Calculated properties

α-cristobalite SiO2 in P41212 (+2% uniaxial strain along [001]) was studied in r2SCAN meta-GGA, where its lowest zone-centre optic mode frequency (negative when imaginary) equals 35.84 cm^-1.